Calculated properties

With DFT (r2SCAN), we obtain for WP2(010) surface (Cmc2_1) (16.7 Å film) a work function of 5.0 eV. Calculations on GeSi4C(010) surface (Imm2) (7.3 Å film) with DFT-PBE yield a work function of 4.7 eV. With DFT-PBE, we obtain for a film with its surfaces parallel to the (001) planes of Fe2Co (about 12 Å thick ({110} on the underlying cubic axes), with Ru for the outermost Fe) a work function of 5.3 eV. Calculations on AuInSn(001) surface (C2/m) (11.6 Å film) with DFT-PBE yield a work function of 4.1 eV. Calculations on the (010) surface of GeSiP2 (Cm) (5.2 Å film) with DFT-PBEsol yield a work function of 5.1 eV. With DFT (LDA), we obtain for the (010) surface of WGeSi (Fmm2) (20.9 Å film) a work function of 4.7 eV. Calculations on YTaC2(11-20) surface (R-3m) (8.1 Å film) with RPBE yield a work function of 3.2 eV. With DFT-PBEsol, we obtain for TiMoC(100) surface (I-4m2) (4.2 Å film) a work function of 4.0 eV. With DFT-PBE, we obtain for rock-salt YSb(001) surface (15.3 Å film) a work function of 4.0 eV. With r2SCAN+SOC, we obtain for the (11-20) surface of NaSn2As2 (R-3m) (4.1 Å film) a work function of 4.3 eV. Calculations on an atomically thin sheet of WMoAs2I2 (Pm) (1 layer) with PBE+D3(BJ) (remark: doubtful) yield a work function of 3.2 eV. Calculations on the Sb_Se defect in a sheet of HfSe2 (under -0.8% of biaxial strain in its plane, 1 in 24) with DFT-PBEsol yield a work function of 5.4 eV. Calculations on a film with its surfaces parallel to the (100) planes of AgCu2Sn (about 9 Å thick (on the ordered crystal's own axes), with Ta for the outermost Sn) with DFT-PBEsol yield a work function of 4.8 eV. Calculations on an atomically thin sheet of TiSn2Se6 (C2/m) (2 layers) with DFT (LDA) yield a work function of 5.9 eV. With PBE+D3(BJ), we obtain for an atomically thin sheet of NbSe2 (P6_3/mmc) (2 layers) (remark: doubtful) a work function of 5.5 eV. Calculations on IrCuGe2(010) surface (Pnnm) (9.8 Å film) with DFT-PBEsol yield a work function of 4.6 eV. With RPBE, we obtain for TaNbC2(110) surface (P4/mmm) (4.4 Å film) a work function of 3.0 eV. Calculations on the Bi_Sn defect in a sheet of SnSe2 (8.33% Bi) with DFT-PBE yield a work function of 5.9 eV. Calculations on Mg3NiC4(010) surface (Immm) (10.8 Å film) with DFT-PBEsol yield a work function of 3.9 eV. With DFT-PBEsol, we obtain for rutile VO2(100) surface (P4_2/mnm) (9.1 Å film) a work function of 5.7 eV. As measured, VO2 (P21/c) has a work function of 4.81 eV. Calculations on an atomically thin sheet of TiSnS2Se2 with PW91 (remark: doubtful) yield a work function of 6.0 eV. With DFT-PBE, we obtain for the Cd_In defect in a sheet of InGaSe2 (1 in 9) (remark: doubtful) a work function of 5.7 eV. Calculations on a (010) film of CoNiSi2 (about 12 Å thick (on the ordered crystal's own axes), with Pt for the outermost Co) with DFT-PBEsol yield a work function of 4.7 eV. With DFT-PBEsol, we obtain for Ge2SiC(010) surface (Cm) (4.7 Å film) a work function of 4.7 eV. Calculations on TaNbN2(100) surface (Imm2) (10.1 Å film) with DFT-PBEsol yield a work function of 4.8 eV. With DFT (r2SCAN), we obtain for Ba2CuO3(001) surface (Immm) (12.9 Å film) a work function of 1.4 eV. Calculations on CoNiCu(11-20) surface (P3m1) (6.3 Å film) with DFT-PBE yield a work function of 4.4 eV. With DFT (LDA), we obtain for a film with its surfaces parallel to the (100) planes of NiSi (about 10 Å thick) a work function of 4.8 eV. Calculations on CdNiO2(11-20) surface (P3m1) (9.8 Å film) with DFT-PBE yield a work function of 4.1 eV. With r2SCAN+rVV10, we obtain for C49 TiSi2(001) surface (Cmcm) (7.1 Å film) a work function of 4.6 eV. In the lab, TiSi2 (Fddd) shows a work function of 3.95 eV. Calculations on the (100) surface of PtPdGe2 (Pmn21) (3.7 Å film) with AM05 yield a work function of 4.8 eV. Calculations on a film with its surfaces parallel to the (10-10) planes of Nb2C (about 8 Å thick) with DFT-PBEsol yield a work function of 3.4 eV.